Simulation summary

Compound & Space group & System & Functional & Result \\
\hline
diamond cubic Si & Fd-3m & Au on Si's site next to interstitial Li, charge -2, C3v symmetry, atom: the defect's Li, with 1 Au and 9 Si as neighbours & PBEsol at r2SCAN's lattice & single-atom (Einstein) wavenumber (stiffest axis, with all other atoms held, 64-site cell, one k-point) 459 cm-1 \\
zinc-blende AlAs & F-43m & Si on Al's site, charge +1, Td symmetry, atom: the defect's Si, with 4 As as neighbours & r2SCAN & single-atom (Einstein) wavenumber (stiffest axis, with all other atoms held) 344 cm-1; single-atom (Einstein) wavenumber (middle axis, with all other atoms held) 344 cm-1; single-atom (Einstein) wavenumber (softest axis, with all other atoms held) 344 cm-1; single-atom (Einstein) wavenumber (stiffest axis, with all other atoms held, 64-site cell, one k-point) 346 cm-1 \\
diamond (carbon) & - & oxygen-nitrogen pair (O$_{\mathrm{C}}$–N$_{\mathrm{C}}$), charge -1, Cs symmetry, atom: the defect's N, with 3 C as neighbours & r2SCAN & single-atom (Einstein) wavenumber (stiffest axis, with all other atoms held) 1024 cm-1; single-atom (Einstein) wavenumber (middle axis, with all other atoms held) 982 cm-1; single-atom (Einstein) wavenumber (softest axis, with all other atoms held) 746 cm-1 \\
α-alumina & - & copper-nitrogen pair (Cu$_{\mathrm{i}}$–N$_{\mathrm{O}}$), charge +1, C1 symmetry, atom: the defect's N, with 4 Al and 1 Cu as neighbours & PBEsol at r2SCAN's lattice & single-atom (Einstein) wavenumber (stiffest axis, with all other atoms held, 80-site cell, one k-point) 736 cm-1 \\
hexagonal lanthanum oxide & - & hydrogen-hafnium pair (H$_{\mathrm{i}}$–Hf$_{\mathrm{La}}$), charge 0, at a 4-fold site of O, Cs symmetry, atom: the defect's H, with 6 La and 6 O as neighbours & r2SCAN & single-atom (Einstein) wavenumber (stiffest axis, with all other atoms held) 1069 cm-1; single-atom (Einstein) wavenumber (middle axis, with all other atoms held) 899 cm-1; single-atom (Einstein) wavenumber (softest axis, with all other atoms held) 785 cm-1 \\
wurtzite GaN & P63mc & Be on Ga's site next to Sc on Ga's site, charge 0, Cs symmetry, atom: the defect's Be, with 3 N as neighbours & r2SCAN & single-atom (Einstein) wavenumber (stiffest axis, with all other atoms held) 692 cm-1; single-atom (Einstein) wavenumber (middle axis, with all other atoms held) 673 cm-1; single-atom (Einstein) wavenumber (softest axis, with all other atoms held) 466 cm-1 \\
monoclinic gallium oxide & - & calcium-beryllium pair (Ca$_{\mathrm{Ga}}$–Be$_{\mathrm{Ga}}$), charge -1, at a 4-fold site of Ga and a 6-fold site of Ga, C1 symmetry, atom: the defect's Be, with 4 O as neighbours & RPBE at r2SCAN's lattice & single-atom (Einstein) wavenumber (stiffest axis, with all other atoms held) 647 cm-1 \\
h-BN & P63/mmc & Be on B's site next to N on B's site, at the measured lattice, charge +1, Cs symmetry, atom: the defect's N, with 3 N as neighbours & PBEsol & single-atom (Einstein) wavenumber (stiffest axis, with all other atoms held) 1173 cm-1 \\